first transition state in the aqueous cleavage of the Ga-O bond of [Ga(OH)3-OSi(OH)3]⁻ (a cluster model of a silicate of Ga) by HCl, 3 further explicit waters, etchant at 1 mol/L, its parts already together, a path on which the metal first binds the new group; at this point: Ga-Cl forms
functional: ωB97M-V/SMD//B3LYP-D4
remark: the vibrations don't confirm a saddle
Ga–O(leaving group) Wiberg bond index: 0.61
charge of the central Ga in Knizia's intrinsic atomic orbital scheme: 1.35 e
IAO partial charge of the leaving oxygen atom: -1.03 e
Wiberg bond index of the forming Ga–Cl bond: 0.08

ZrN (Fm-3m, #225), Pt dopant on a N site, rich limits set by the pure elements or spontaneous vacancies, ignoring other compounds
functional: optB86b-vdW on r²SCAN geometries
remark: not checked against measurements
dissolution energy of Pt from bulk Pt (Zr-rich): 2.28 eV
dissolution energy of Pt from bulk Pt (N-rich): 5.10 eV

amorphous HfO2 surface with an OH density of 6.7 nm⁻², reaction OH* + nPrCOOH → C4H7O2* + H2O (nPrCOOH = butanoic acid), 1.19 nm² cell, gas at 10 Pa
functional: transition-state theory on HSE06-D3(BJ)//r²SCAN+rVV10
remark: not checked against measurements; an upper limit; one patch of a glass that a learned potential made; other bonds change too; with estimated vibrations
Ea for desorption of the gaseous product (Arrhenius, 250 °C): 1.08 eV
log10 of the rate coefficient for desorption of the gaseous product in s⁻¹ at 250 °C: 6.0

amorphous In-Ga-Zn oxide (In:Ga:Zn = 5:1:6), O atom (neighbours Ga at 1.91 Å (which has 5 O), Zn at 1.94 Å (4 O), In at 2.08 Å (5 O)), defect-free, quenched sample 2, 1 eV broadening, energy scale calibrated to ZnO's measured peak
functional: r²SCAN with a full core hole
remark: not checked against measurements; a learned potential made the glass
cross section at the 1st of 3 maxima in the O K-edge NEXAFS spectrum: 0.89 Mb
absolute height of the 2nd of 3 peaks in the oxygen K-edge absorption spectrum: 0.81 Mb
peak absorption cross section σ_peak at the oxygen K edge (3rd peak out of 3): 0.36 Mb